Calculated properties

Q: What does r2SCAN give for Er on C's site in 3C-SiC (F-43m) (remark: the spin is unsure)?
A: The non-4f unpaired-electron count for net charge +4 is 1, the non-4f unpaired-electron count for net charge +3 is 0.0 and the non-4f unpaired-electron count for net charge +2 is 1.

Q: What does r2SCAN+rVV10 give for a Gd atom occupying a W lattice site in 2H-tungsten(IV) sulfide (No. 194) (remark: the spin is unsure)?
A: The non-4f unpaired-electron count for net charge -2 is 1 and the non-4f unpaired-electron count for net charge -3 is 0.0.

Q: What does r2SCAN give for an Er atom occupying a Ta lattice site in B-tantalum(V) oxide (No. 15)?
A: The non-4f unpaired-electron count for net charge 0 is 0.0, the non-4f unpaired-electron count for net charge -1 is 1 and the non-4f unpaired-electron count for net charge -2 is 0.0.

Task: estimate the r2SCAN result for a Gd atom occupying a Si lattice site in silicon carbodiimide nitride (No. 41).
Answer: non-4f unpaired-electron count for net charge +3 0.0, non-4f unpaired-electron count for net charge 0 1 and non-4f unpaired-electron count for net charge -1 0.0

Q: What does r2SCAN give for a Gd atom occupying a Sn lattice site in rutile tin(IV) oxide (No. 136)?
A: The non-4f unpaired-electron count for net charge 0 is 1 and the non-4f unpaired-electron count for net charge -1 is 0.0.